Calculated properties

compound & symmetry & method & result \\
\hline
WIrP & Pnma & r2SCAN & principal EFG component V$_{zz}$ at the Ir site 9.48 ×10²¹ V/m²; asymmetry parameter of the electric field gradient at Ir 0.75; magnitude of C$_Q$(Ir) 187 MHz; position of the highest-frequency peak in the iridium NQR spectrum 102 MHz \\
Be$_2$GeSiN$_4$ & I$\bar{4}$ & r2SCAN & n$_o$ 2.141; n (E ∥ c) 2.158 \\